Relaxed structures from a DFT study of Al(CH3CH(CH2)CH3)3 adsorbed on Al-terminated θ-CuAl2(001) precovered with 7.1 Cl per nm²

They can include metastable forms and reference structures, such as a clean host or a free molecule. Learned potentials proposed many of the starting structures, and made any amorphous part.

A slab (Al81C12Cl13Cu30H27), relaxed in rev-vdW-DF2 with the first 60 atoms held:
163
Lattice="13.5152 0 0 0 13.5152 0 0 0 27.5" pbc="T T F"
Al 2.275 0.068 6
Al 5.474 0.428 6
Al 13.447 2.275 6
Al 3.131 2.635 6
Al 7.681 2.771 6
Al 10.88 3.131 6
Al 5.338 4.978 6
Al 8.537 5.338 6
Al 13.087 5.474 6
Al 2.771 5.834 6
Al 10.744 7.681 6
Al 0.428 8.041 6
Al 4.978 8.177 6
Al 8.177 8.537 6
Al 2.635 10.384 6
Al 5.834 10.744 6
Al 10.384 10.88 6
Al 0.068 11.24 6
Al 8.041 13.087 6
Al 11.24 13.447 6
Cu 0 0 7.218
Cu 9.461 1.352 7.218
Cu 5.406 2.703 7.218
Cu 1.352 4.055 7.218
Cu 10.812 5.406 7.218
Cu 6.758 6.758 7.218
Cu 2.703 8.109 7.218
Cu 12.164 9.461 7.218
Cu 8.109 10.812 7.218
Cu 4.055 12.164 7.218
Al 3.987 0.924 8.435
Al 7.186 1.284 8.435
Al 11.736 1.419 8.435
Al 1.419 1.779 8.435
Al 9.393 3.627 8.435
Al 12.591 3.987 8.435
Al 3.627 4.122 8.435
Al 6.826 4.482 8.435
Al 1.284 6.33 8.435
Al 4.482 6.69 8.435
Al 9.033 6.826 8.435
Al 12.232 7.186 8.435
Al 6.69 9.033 8.435
Al 9.889 9.393 8.435
Al 0.924 9.529 8.435
Al 4.122 9.889 8.435
Al 12.096 11.736 8.435
Al 1.779 12.096 8.435
Al 6.33 12.232 8.435
Al 9.529 12.591 8.435
Cu 0 0 9.653
Cu 9.461 1.352 9.653
Cu 5.406 2.703 9.653
Cu 1.352 4.055 9.653
Cu 10.812 5.406 9.653
Cu 6.758 6.758 9.653
Cu 2.703 8.109 9.653
Cu 12.164 9.461 9.653
Cu 8.109 10.812 9.653
Cu 4.055 12.164 9.653
Al 2.302 0.145 10.71
Al 5.831 10.682 10.681
Al 13.354 2.293 10.78
Al 3.114 2.624 10.767
Al 7.654 2.801 10.78
Al 0.453 8.02 10.823
Al 8.241 8.516 10.779
Al 10.421 10.886 10.822
Al 0.18 11.213 10.772
Al 7.978 13.069 10.807
Al 10.783 3.151 10.924
Al 5.324 5.012 10.879
Al 8.531 5.319 10.858
Al 13.068 5.488 10.857
Al 2.762 5.821 10.867
Al 10.808 7.668 10.896
Al 4.972 8.172 10.875
Al 2.666 10.365 10.921
Al 11.181 13.473 10.884
Al 5.502 0.442 10.968
Cu 9.312 1.353 12.144
Cu 1.256 3.961 12.087
Cu 10.787 5.413 12.117
Cu 6.794 6.833 12.101
Cu 2.717 8.075 12.143
Cu 12.295 9.427 12.12
Cu 8.229 10.745 12.077
Cu 13.432 0.103 12.165
Cu 5.346 2.757 12.172
Cu 4.094 12.175 12.169
Al 12.066 11.717 12.9
Al 1.779 12.291 12.944
Al 3.73 1.015 13.103
Al 11.629 1.643 13.103
Al 3.45 4.064 13.104
Al 9.99 9.233 13.096
Al 4.287 9.803 13.137
Al 12.592 4.13 13.247
Al 6.778 4.619 13.209
Al 1.265 6.245 13.151
Al 6.249 11.628 13.189
Al 8.997 6.689 13.261
Al 9.056 12.725 13.29
Al 12.16 7.107 13.438
Al 7.095 8.957 13.406
Al 7.316 2.021 13.474
Al 9.452 3.765 13.512
Al 4.695 6.975 13.458
Al 0.816 8.959 13.536
Al 1.099 1.845 13.553
Cl 1.289 11.05 14.723
Cl 10.77 12.147 14.804
Cl 2.568 5.373 14.931
Cl 7.348 12.557 14.959
Cl 5.708 5.52 15.08
Cl 10.964 8.384 15.11
H 13.279 2.111 15.235
Cl 10.481 2.406 15.199
Cl 4.214 8.527 15.17
Cl 12.548 5.204 15.26
Cl 9.065 5.559 15.265
Cl 7.574 8.932 15.54
Cl 6.993 2.154 15.622
Cl 0.756 8.149 15.604
C 0.743 2.187 15.756
H 0.963 3.267 15.773
H 4.109 11.75 15.8
Al 2.701 1.332 15.946
H 4.411 3.261 16.025
H 13.356 13.222 16.516
H 1.792 12.537 16.647
H 11.964 0.765 16.834
C 3.692 2.865 16.761
C 3.894 12.057 16.846
H 5.504 0.033 16.884
H 2.944 3.669 16.898
C 2.733 13.064 16.854
C 12.971 0.491 17.183
C 0.357 1.727 17.21
H 2.626 10.301 17.225
C 5.164 12.664 17.442
H 12.276 3.191 17.471
H 5.986 11.932 17.456
H 6.033 4.11 17.625
C 3.509 10.806 17.646
H 4.336 10.079 17.677
H 1.265 1.475 17.788
H 2.631 13.401 17.906
H 5.127 1.839 18.035
C 13.208 2.882 17.967
H 0.356 3.757 18.024
C 4.434 2.693 18.106
H 12.871 0.059 18.19
C 5.277 3.942 18.404
H 4.636 4.839 18.453
H 4.977 12.973 18.484
H 3.27 11.089 18.684
H 12.966 2.568 18.995
H 2.919 1.497 19.169
C 3.478 2.439 19.274
H 2.745 3.26 19.359
H 5.798 3.846 19.37
H 4.028 2.385 20.226

A slab (Al81C12Cl13Cu30H27), relaxed in rev-vdW-DF2 with the first 60 atoms held:
163
Lattice="13.5152 0 0 0 13.5152 0 0 0 27.5" pbc="T T F"
Al 2.275 0.068 6
Al 5.474 0.428 6
Al 13.447 2.275 6
Al 3.131 2.635 6
Al 7.681 2.771 6
Al 10.88 3.131 6
Al 5.338 4.978 6
Al 8.537 5.338 6
Al 13.087 5.474 6
Al 2.771 5.834 6
Al 10.744 7.681 6
Al 0.428 8.041 6
Al 4.978 8.177 6
Al 8.177 8.537 6
Al 2.635 10.384 6
Al 5.834 10.744 6
Al 10.384 10.88 6
Al 0.068 11.24 6
Al 8.041 13.087 6
Al 11.24 13.447 6
Cu 0 0 7.218
Cu 9.461 1.352 7.218
Cu 5.406 2.703 7.218
Cu 1.352 4.055 7.218
Cu 10.812 5.406 7.218
Cu 6.758 6.758 7.218
Cu 2.703 8.109 7.218
Cu 12.164 9.461 7.218
Cu 8.109 10.812 7.218
Cu 4.055 12.164 7.218
Al 3.987 0.924 8.435
Al 7.186 1.284 8.435
Al 11.736 1.419 8.435
Al 1.419 1.779 8.435
Al 9.393 3.627 8.435
Al 12.591 3.987 8.435
Al 3.627 4.122 8.435
Al 6.826 4.482 8.435
Al 1.284 6.33 8.435
Al 4.482 6.69 8.435
Al 9.033 6.826 8.435
Al 12.232 7.186 8.435
Al 6.69 9.033 8.435
Al 9.889 9.393 8.435
Al 0.924 9.529 8.435
Al 4.122 9.889 8.435
Al 12.096 11.736 8.435
Al 1.779 12.096 8.435
Al 6.33 12.232 8.435
Al 9.529 12.591 8.435
Cu 0 0 9.653
Cu 9.461 1.352 9.653
Cu 5.406 2.703 9.653
Cu 1.352 4.055 9.653
Cu 10.812 5.406 9.653
Cu 6.758 6.758 9.653
Cu 2.703 8.109 9.653
Cu 12.164 9.461 9.653
Cu 8.109 10.812 9.653
Cu 4.055 12.164 9.653
Al 5.328 4.997 10.721
Al 2.294 0.097 10.82
Al 3.133 2.646 10.84
Al 10.938 3.078 10.771
Al 13.09 5.528 10.779
Al 2.852 5.809 10.753
Al 10.668 7.679 10.841
Al 0.393 7.981 10.776
Al 5.004 8.223 10.785
Al 2.669 10.399 10.844
Al 0.157 11.233 10.75
Al 8.002 13.093 10.804
Al 11.219 13.362 10.811
Al 5.447 0.426 10.86
Al 13.454 2.25 10.853
Al 7.649 2.776 10.86
Al 8.507 5.361 10.883
Al 8.145 8.564 10.927
Al 5.838 10.786 10.888
Al 10.342 10.822 10.919
Cu 0.049 0.002 12.073
Cu 5.359 2.769 12.078
Cu 1.342 4.047 12.133
Cu 10.763 5.403 12.091
Cu 6.73 6.771 12.093
Cu 2.695 8.12 12.093
Cu 9.417 1.299 12.163
Cu 12.128 9.364 12.172
Cu 8.075 10.833 12.208
Cu 4.005 12.175 12.187
Al 9.286 3.619 12.916
Al 12.54 3.98 12.922
Al 1.32 6.326 12.937
Al 0.925 9.601 12.873
Al 12.116 11.685 12.947
Al 4.277 9.791 13.039
Al 6.929 1.161 13.136
Al 1.523 1.793 13.122
Al 4.075 0.978 13.236
Al 6.31 4.675 13.227
Al 4.427 6.738 13.184
Al 11.609 1.047 13.259
Al 3.557 4.127 13.332
Al 8.921 6.962 13.302
Al 6.743 8.96 13.378
Al 9.874 9.539 13.371
Al 11.694 7.226 13.457
Al 6.157 11.999 13.461
Al 1.901 12.605 13.477
Al 8.814 12.816 13.545
Cl 12.113 2.756 14.836
Cl 7.929 4.036 14.8
Cl 0.097 6.756 14.819
Cl 1.346 10.722 14.816
Cl 11.805 12.849 14.908
Cl 5.338 1.131 15.144
Cl 1.629 0.459 15.338
Cl 10.391 6.574 15.278
Cl 7.381 8.019 15.308
H 2.848 6.873 15.375
Cl 10.223 10.065 15.445
Cl 3.174 3.74 15.538
H 4.65 6.914 15.534
Cl 5.786 11.286 15.501
Cl 8.676 13.383 15.638
H 3.746 9.196 15.903
C 3.681 7.031 16.089
H 1.399 8.489 16.631
C 3.597 8.436 16.703
H 6.027 3.171 16.795
H 0.831 4.731 16.767
Al 3.723 5.416 17.326
H 6.275 5.591 17.345
H 5.697 8.492 17.343
C 2.223 8.693 17.331
H 1.617 2.512 17.649
H 13.356 2.609 17.581
H 2.139 9.74 17.663
H 8.169 4.025 17.819
C 4.692 8.663 17.75
C 6.045 3.493 17.853
C 0.828 4.547 17.86
C 5.564 4.954 17.909
H 12.173 4.841 17.952
C 0.738 3.031 18.061
H 4.654 9.692 18.139
H 7.857 2.315 18.225
H 4.093 2.56 18.221
H 13.123 6.321 18.242
H 2.071 8.053 18.212
C 7.486 3.346 18.354
C 13.093 5.234 18.419
C 2.133 5.1 18.485
H 5.482 1.512 18.586
C 5.118 2.551 18.625
H 4.552 7.98 18.608
H 5.645 5.307 18.96
H 1.926 6.079 18.956
H 0.687 2.795 19.136
H 2.439 4.447 19.324
H 7.548 3.597 19.426
H 13.015 5.072 19.506
H 5.06 2.849 19.685

A slab (Al80Cl13Cu30), relaxed in rev-vdW-DF2 with the first 60 atoms held:
123
Lattice="13.5152 0 0 0 13.5152 0 0 0 27.5" pbc="T T F"
Al 2.275 0.068 6
Al 5.474 0.428 6
Al 13.447 2.275 6
Al 3.131 2.635 6
Al 7.681 2.771 6
Al 10.88 3.131 6
Al 5.338 4.978 6
Al 8.537 5.338 6
Al 13.087 5.474 6
Al 2.771 5.834 6
Al 10.744 7.681 6
Al 0.428 8.041 6
Al 4.978 8.177 6
Al 8.177 8.537 6
Al 2.635 10.384 6
Al 5.834 10.744 6
Al 10.384 10.88 6
Al 0.068 11.24 6
Al 8.041 13.087 6
Al 11.24 13.447 6
Cu 0 0 7.218
Cu 9.461 1.352 7.218
Cu 5.406 2.703 7.218
Cu 1.352 4.055 7.218
Cu 10.812 5.406 7.218
Cu 6.758 6.758 7.218
Cu 2.703 8.109 7.218
Cu 12.164 9.461 7.218
Cu 8.109 10.812 7.218
Cu 4.055 12.164 7.218
Al 3.987 0.924 8.435
Al 7.186 1.284 8.435
Al 11.736 1.419 8.435
Al 1.419 1.779 8.435
Al 9.393 3.627 8.435
Al 12.591 3.987 8.435
Al 3.627 4.122 8.435
Al 6.826 4.482 8.435
Al 1.284 6.33 8.435
Al 4.482 6.69 8.435
Al 9.033 6.826 8.435
Al 12.232 7.186 8.435
Al 6.69 9.033 8.435
Al 9.889 9.393 8.435
Al 0.924 9.529 8.435
Al 4.122 9.889 8.435
Al 12.096 11.736 8.435
Al 1.779 12.096 8.435
Al 6.33 12.232 8.435
Al 9.529 12.591 8.435
Cu 0 0 9.653
Cu 9.461 1.352 9.653
Cu 5.406 2.703 9.653
Cu 1.352 4.055 9.653
Cu 10.812 5.406 9.653
Cu 6.758 6.758 9.653
Cu 2.703 8.109 9.653
Cu 12.164 9.461 9.653
Cu 8.109 10.812 9.653
Cu 4.055 12.164 9.653
Al 13.454 2.256 10.739
Al 10.945 3.089 10.707
Al 5.345 4.978 10.743
Al 2.87 5.797 10.721
Al 2.24 0.128 10.798
Al 5.489 0.424 10.762
Al 7.676 2.833 10.82
Al 10.721 7.674 10.826
Al 0.418 7.928 10.796
Al 8.184 8.533 10.799
Al 2.563 10.458 10.772
Al 8.048 13.043 10.835
Al 11.209 13.406 10.811
Al 3.124 2.625 10.934
Al 8.529 5.353 10.89
Al 13.114 5.453 10.924
Al 5.029 8.188 10.905
Al 5.845 10.787 10.902
Al 10.386 10.856 10.875
Al 0.025 11.251 10.873
Cu 9.482 1.333 12.117
Cu 1.357 3.988 12.138
Cu 10.836 5.373 12.09
Cu 2.767 8.12 12.1
Cu 12.211 9.37 12.116
Cu 8.114 10.764 12.14
Cu 3.999 12.281 12.122
Cu 13.417 13.461 12.13
Cu 5.348 2.674 12.158
Cu 6.796 6.806 12.191
Al 7.194 1.129 12.902
Al 0.986 9.573 12.903
Al 4.184 9.94 12.933
Al 9.406 3.592 12.975
Al 12.421 3.734 13.009
Al 1.611 6.224 13.064
Al 11.895 11.702 13.143
Al 6.35 4.63 13.219
Al 9.191 6.906 13.153
Al 0.809 1.899 13.302
Al 12.025 7.183 13.334
Al 10.035 9.522 13.322
Al 1.883 12.605 13.329
Al 9.393 12.625 13.3
Al 3.572 4.069 13.402
Al 4.502 6.74 13.383
Al 4.671 0.691 13.532
Al 11.564 1.123 13.482
Al 7.353 8.849 13.519
Al 6.458 12.055 13.47
Cl 7.991 4.042 14.801
Cl 1.369 10.836 14.815
Cl 0.299 6.718 14.853
Cl 5.13 10.603 14.911
Cl 1.692 0.751 15.058
Cl 10.579 6.808 15.176
Cl 11.051 10.411 15.209
Cl 8.153 12.485 15.25
Cl 3.156 3.769 15.506
Cl 4.302 7.352 15.455
Cl 11.374 0.843 15.629
Cl 4.921 0.636 15.677
Cl 7.657 8.653 15.65
